Computed values

20-nm-thick silicon with 4.6×10²⁰ P atoms/cm³ on a wafer with 1×10¹⁸ In atoms/cm³ following heat treatment at 1200 °C for 0.0035 s / VASP (LDA) / drive-in length 5.87 nm / sheet resistance R_sq 233 Ω/sq / junction abruptness 0.797 nm/decade / surface active concentration C_act 35.3 10¹⁹ cm⁻³
Si:P (34 nm, 1×10²¹ cm⁻³) on Si:B (5×10¹⁸ cm⁻³) annealed 0.003 s at 1130 °C / our DFT code (PBEsol) / drive-in length 2.13 nm / sheet resistance R_sq 153 Ω/sq / junction abruptness 0.470 nm/decade / surface active concentration C_act 30.6 10¹⁹ cm⁻³
35-nm-thick silicon with 5×10²⁰ As atoms/cm³ on a wafer with 1×10¹⁸ In atoms/cm³ following heat treatment at 1200 °C for 0.02 s / VASP (r²SCAN) with the Fermi model / drive-in length 5.63 nm / sheet resistance R_sq 192 Ω/sq / junction abruptness 0.860 nm/decade / surface active concentration C_act 16.6 10¹⁹ cm⁻³
Si:As (30 nm, 1×10²¹ cm⁻³) on Si:B (1×10¹⁸ cm⁻³) annealed 0.012 s at 1250 °C with interstitial ratio C_I/C_I* = 0.4 / VASP (LDA) / drive-in length 4.46 nm / sheet resistance R_sq 200 Ω/sq / junction abruptness 0.554 nm/decade / surface active concentration C_act 19.9 10¹⁹ cm⁻³
20-nm-thick silicon with 4×10²⁰ Sb atoms/cm³ on a wafer with 1×10¹⁸ Ga atoms/cm³ following heat treatment at 1200 °C for 0.16 s / VASP (r²SCAN) with the Fermi model / drive-in length 8.72 nm / sheet resistance R_sq 953 Ω/sq / junction abruptness 2.06 nm/decade / surface active concentration C_act 3.71 10¹⁹ cm⁻³